| compound | space group | system | method | remark | result |
|---|---|---|---|---|---|
| substitutional N at the O site in a-InGaZnO with In:Ga:Zn = 3:1:1 | - | at the oxygen site whose three bonds to indium measured 2.06, 2.06 and 2.17 Å before defect formation | r2SCAN | a learned potential made the glass; not checked against measurements, and a related check on crystals missed; a single hole may be bound too weakly; one site in one model | (1+/0) level's depth below the conduction band minimum 0.48 eV; (0/1-) level's depth below the conduction band minimum 0.19 eV; (1+/0) level relative to the valence band maximum 0.72 eV; (0/1-) level relative to the valence band maximum 1.00 eV |
| amorphous hydrogenated silicon-rich nitride (SiN:H) with 13 atomic percent hydrogen (simulation cell Si52N56H16) | - | reaction Si-H + H2O → Si-OH + H2 of one molecule with one Si-H bond, at one 1.49 Å bond picked for a low transition state, with the attacked Si bonded to 1 H, 2 N and 1 Si, and the leaving H to 1 Si | transition-state theory on r²SCAN+rVV10 | not checked against measurements; the glass is a bond-switching model; no tunnelling or back reaction | pre-exponential factor including the ZPE term at 25 °C (log10 of the value in s⁻¹) 14.7; decadic logarithm of the rate coefficient in s⁻¹ for a molecule in the site neighbouring the bond at 400 °C 8.7; common logarithm of the rate per bond in s⁻¹ at sorption equilibrium with 1 bar of gas at 400 °C 0.5; pre-exponential factor including the ZPE term at 400 °C (log10 of the value in s⁻¹) 13.7; decadic logarithm of the rate coefficient in s⁻¹ for a molecule in the site neighbouring the bond at 900 °C 10.5; common logarithm of the rate per bond in s⁻¹ at sorption equilibrium with 1 bar of gas at 900 °C 2.6 |
| quartz (SiO2) | P3221, trigonal | C at an interstitial site (C_i), q = -1, S = 1/2, approximately C1 symmetry | PBEsol on HSE06 geometries | - | total carbon spin population 0.57 electrons; total oxygen spin population 0.34 electrons; total silicon spin population 0.10 electrons |
| SiC | P63mc | C on Si's site at the triple Shockley stacking fault (5,3) on (0001), 4H polytype, Zhdanov numbers counted towards the Si face, charge 0, relative to its cubic site in the bulk | r²SCAN (VASP) | not checked against measurements | site energy E_site in cubic (ABC) stacking at a distance of 0.9 Å from the central plane of the fault in the anion-face direction 0.016 eV; site energy at 1.6 Å from the fault center toward the cation face (hexagonal stacking) 0.038 eV; site energy E_site in cubic (ABC) stacking at a distance of 3.5 Å from the central plane of the fault in the anion-face direction 0.009 eV; relative energy of the site with local cubic stacking 4.1 Å from the fault midplane on the cation-face side -0.009 eV; site energy at 14.2 Å from the fault center toward the cation face (hexagonal stacking) 0.044 eV |
| gaseous Co(CO)3 | - | name: tricarbonylcobalt | ωB97X-D3(BJ) | - | zero-point energy correction 0.644 eV; lowest harmonic vibrational frequency 61 cm-1; ω_max (harmonic) 2203 cm-1 |
| CF2 on the bare surface of amorphous InGaZnO4 | - | undissociated, 0.86 molecules/nm² | HSE06-D3//r²SCAN+rVV10 | not checked against measurements; one small patch, and a learned potential made the glass; at best metastable, as a reacted form is lower in r2SCAN+rVV10; a bond of the surface opens | E_slab+ads − E_slab − E_ads,free -3.02 eV |
| O-decorated (6.8 atoms/nm²) fcc Cu(111)/hcp Ru(0001) interface | - | bottom layer named first, 13:12 surface-cell coincidence, residual strain ≤ 1.4%, close-packed rows at 16° to those of the preceding crystal | r²SCAN + Landauer transport | this method missed its lab check on sharp joins of pure metals; an idealized interface; a lower structure may exist | AR 1.34 fΩ m²; mean probability of electron backscattering into the lower Cu for incidence from that side 56.6 %; mean electron reflectivity seen from the upper Ru 72.2 %; G/A (Landauer) 0.4817 ×10¹⁵ S/m² |
| the gas-phase dissociative electron attachment e⁻ + MoF5(NH2) → MoF4(NH2)⁻ + F | - | - | PBE0-D3(BJ)//ωB97X-D3(BJ) | not checked against measurements | 0 K thermochemical limit for the reaction 0.69 eV |
| Cr + Ru system (two neutral atoms in free space) | - | lowest electronic state found, head-on collision, vs. center-of-mass energy | scalar-relativistic r²SCAN | not checked against measurements | minimum interatomic separation R_min in a collision at 1000 eV 0.595 Å; minimum interatomic separation R_min in a collision at 3000 eV 0.413 Å |
| t-HfO2 (112) slab in vacuum (P42/nmc, 8 cation layers) | - | planes indexed in a 3.6 Å × 3.6 Å × 5.2 Å cell, 3 O → 2 N exchanges at a coverage of 1 per 36 Å² cell on each face | r²SCAN+rVV10 | not checked against measurements; the film left that phase as it relaxed, and what it became depends on the search | interlayer spacing between cation layers 7 and 8 (numbered from the surface with the higher vacuum level) 1.475 Å |
| amorphous In-Ga-Zn oxide (In:Ga:Zn = 3:1:2) | - | O atom (bonded to 1 In, 1 Ga and 2 Zn; 3.12 Å from the defect) at an O vacancy holding two H (charge 0; as two H on metals; the missing O was bonded to 1 In, 1 Ga and 2 Zn; nearest metals Zn at 1.9 Å, Ga at 1.9 Å, Zn at 2.2 Å, In at 2.8 Å and Ga at 3.4 Å) | r2SCAN | such values missed their lab check; a learned potential made the glass | C_Q(¹⁷O) -2.62 MHz; EFG asymmetry parameter η 0.49 |
| Hf0.5Zr0.5O2 in the polar orthorhombic Pca2_1 structure with Gd replacing 6.25% and Ga replacing 6.25% of the cations, charge-balanced by vacancies on 3.12% of the O sites | - | mechanically free, single Hf14Zr14Gd2Ga2O62 SQS, monodomain, long axis as 1, polarization as 3, sign of P taken from the fluorite reference | PBEsol | not checked against measurements | piezoelectric charge coefficient (d33) -3.0 pm/V; piezoelectric charge coefficient (d31) -0.8 pm/V; piezoelectric charge coefficient (d32) -2.1 pm/V; piezoelectric charge coefficient (d15) -0.4 pm/V; piezoelectric charge coefficient (d24) 9.7 pm/V; thin-film piezoelectric coefficient d33,f along c, substrate-clamped -3.90 pm/V |
| gas-phase Ta(SH)2 fragmentation yielding Ta(SH) and SH | - | - | ωB97M-V//ωB97X-D3(BJ) | not checked against measurements; a ground state's spin is unsure | BDE(0 K) 4.00 eV |
| the aqueous cleavage of the Si-O bond of Si(OH)2F-OSiH3 (a cluster model of SiO2) by water (helped by acetic acid) | - | 3 further explicit waters, etchant at 1 mol/L, associative path | PBE0-D3(BJ)/SMD//B3LYP-D4 | this method missed its lab check; the change with temperature is unreliable | common logarithm of the transition-state theory (TST) rate per bond per second in 1 molar etchant at 80 °C 2.8 |
| c-In2O3 | - | substitutional Cr impurity at the In site (Cr_In), In sublattice position coordinated by 6 O atoms, mean separation 2.18 Å, total spin magnetization 2 μB (charge state +1), 3 μB (charge state 0), metastable state of the +1 defect | HSE06 | such values missed their lab check | Franck–Condon energy E_FC in final charge state +1, from the ground-state geometry of initial charge state 0 0.86 eV; S (q = +1, from the q = 0 geometry) 15; 1D effective phonon energy ħΩ, charge +1, +1/0 CCD 52 meV; Franck–Condon energy E_FC in final charge state 0, from the ground-state geometry of initial charge state +1 0.93 eV; S (q = 0, from the q = +1 geometry) 17; 1D effective phonon energy ħΩ, charge 0, +1/0 CCD 49 meV |
| the gas-phase reaction CoI2 → CoI + I | - | - | a collision-limit estimate on CCSD(T)//PBE0-D3(BJ) with Lindemann falloff | not checked against measurements; spin-orbit coupling is treated only roughly; a large T1 diagnostic | decadic logarithm of the maximum rate coefficient in s⁻¹ at 300 °C in 100 Pa of N2 -16.1 |
| V(NMe2)4 adsorbed on hydroxylated α-Al2O3(0001), with 15.3 bridging OH per nm² | - | coverage 0.73 per nm², intact | r²SCAN+rVV10 | - | closest H···N hydrogen-bonding contact, surface O-H as donor 2.27 Å; maximum adsorption-induced V–N bond length change 0.025 Å; maximum adsorption-induced C–N bond length change 0.010 Å |
| ScAl7N8 | Cm | C on N's site, an ordered alloy, on the 4b site with 3 Al + 1 Sc neighbours at a mean 1.91 Å | r²SCAN with HSE06 band edges | a further charge may be stable; this method missed its lab check | lowest stable charge state q -1 e |
| SiFI3* on Si-terminated IrSi(011) (setting with b < a < c) | - | - | r²SCAN+rVV10//rev-vdW-DF2 | the same calculation in rev-vdW-DF2 missed its lab check; some starts fell apart, so it may be short-lived | chemisorption or physisorption energy (negative if bound) -0.90 eV; formation energy ΔE_f with respect to gaseous HF, SiH4, HI and H2 -4.23 eV |
| (100) surface of β-ZrF4 | - | reaction Zr* + F* + Hdmae(g) → Zr(dmae)* + HF(g) (dmae = 2-dimethylaminoethoxide) at a top Zr atom (originally bonded to 6 F), 1.54 nm² slab cell | rev-vdW-DF2//r²SCAN+rVV10 | not checked against measurements | reaction energy of the ligand uptake step -0.95 eV |
| the reaction Al(CH3)ClI* → Al(CH3)I* + Cl* on Al/Sc-terminated Al3Sc(111) | - | - | optB88-vdW//rev-vdW-DF2 | the same calculation in rev-vdW-DF2 missed its lab check | activation barrier relative to the adsorbed reactant 0.30 eV; transition-state energy referenced to the vapour-phase reactant -1.80 eV |
| TiN | Fm-3m, cubic | Mn diffusing interstitially | r2SCAN | - | Q_Bader(Mn), lowest-energy state 0.55 e; μ(Mn) in the lowest-energy state 0.0 μB; ground-state relaxation volume 16.7 Å³; nearest manganese-nitrogen separation in the lowest-energy state 1.84 Å; nearest manganese-titanium separation in the lowest-energy state 1.90 Å |
| Ar + Ge system (two neutral atoms in free space) | - | lowest of the calculated electronic states | scalar-relativistic r²SCAN | - | energy gap between the two lowest electronic configurations found at 2.8 Å 0.60 eV |
| tetragonal (P42/nmc) Hf0.5Zr0.5O2:Ba with Ba at a cation-site fraction of 3.12% and compensating V_O at an O-site fraction of 1.56% | - | epitaxial constraint: polar phase (001), biaxial strain -2%, orientation of lowest energy for this phase, 1 SQS, Zr16Hf15BaO63 | r²SCAN+rVV10 | the tetragonal cell is distorted, and is tetragonal only on average | Ba effective coordination number 8.4; d_mean(Ba), bond length 2.609 Å; Hf effective coordination number 6.6; d_mean(Hf), bond length 2.119 Å; Zr effective coordination number 6.8; d_mean(Zr), bond length 2.148 Å |
| bond-breaking step CH2C(O)CHC(CH2)O* → CH2C(O)CHC(CH)O* + hydrogen adatom on rhodium (111) with a preadsorbed CO density of 6.0 nm⁻² | - | slab cell with a surface area of 1.01 nm² | optB88-vdW//rev-vdW-DF2 | the same calculation in rev-vdW-DF2 missed its lab check on clean surfaces' barriers | activation barrier relative to the adsorbed reactant 1.25 eV; transition-state energy relative to the separately adsorbed products 0.61 eV; E_TS(covered) − E_TS(clean), both relative to the gas phase 0.33 eV |
| hydroxylated β-Ga2O3(010) (5.8 terminal + 5.8 bridging OH per nm²) with adsorbed PH3 | - | undissociated, 0.73 molecules/nm² | r²SCAN+rVV10 | not checked against measurements | E_slab+ads − E_slab − E_ads,free -0.47 eV |
| aqueous [AlF5(H2O)]²⁻ | - | octahedral, singlet | B3LYP-D4/C-PCM with 12 explicit outer waters | - | average Al–F bond length 1.822 Å; mean Al–O(aqua) distance 2.009 Å; number of solute–outer water hydrogen bonds with the solute as donor 2; number of HOH···solute hydrogen bonds from the outer waters 8 |
| pristine TiN(100) against an amorphous Al2O3 surface carrying 7.2 OH groups per nm² | - | initial uptake of bis(tert-butylimido)bis(dimethylamido)molybdenum after the inhibitor aniline (100 Pa; a full layer wherever it stays), p_precursor = 10 Pa | transition-state theory on rev-vdW-DF2//r²SCAN+rVV10 (no better than guessing on published processes) | this method missed its lab check on sticking probabilities; first steps on ideal surfaces, not a film's selectivity; one patch of a glass that a learned potential made; the slab has a lower form; this approach missed its lab check on selectivity; uptake on TiN(100) may be too low | log10 of the uptake rate ratio, TiN(100) versus Al2O3, 150 °C -72.9 |
| an adatom of Hf on free-standing monolayer 2H-MoTe2 | - | - | rev-vdW-DF2 | such values missed their lab check | (2+/1+) level relative to the valence band maximum -0.49 eV; (2+/1+) level's depth below the conduction band minimum 1.60 eV; Fermi-level position of the +2/+1 charge-state transition, with the vacuum level as zero -5.57 eV |
| TaRhP | Pnma, orthorhombic | relaxed using the r2SCAN functional, b the shortest axis and c the longest | HSE06 | - | resistivity–mean free path product for transport along a, constant-λ approximation 17.3 ×10⁻¹⁶ Ω m²; (ρ₀λ)_b, constant mean free path 15.9 ×10⁻¹⁶ Ω m²; ρλ along the c axis at constant λ 16.5 ×10⁻¹⁶ Ω m²; resistivity times electron mean free path (same λ for all states, from the directional mean of the conductivity) 16.6 ×10⁻¹⁶ Ω m² |
| CH3 adsorbed on the (010) surface of ScSi with mixed Sc/Si termination (lattice parameters c < a < b) | - | - | rev-vdW-DF2 | this method missed its lab check; the program warned about an electronic state | chemisorption or physisorption energy (negative if bound) -2.32 eV; formation energy w.r.t. CH4(g) + H2(g) 0.14 eV |
| Mo(CO)4 on Mo(111) | - | - | rev-vdW-DF2 | - | Bader charge on the adsorbate (net) -2.45 e; work-function difference between the surface with and without the adsorbate, one adsorbate per 1.2 nm² 0.71 eV; highest unscaled harmonic adsorbate frequency ω_max 1798 cm-1 |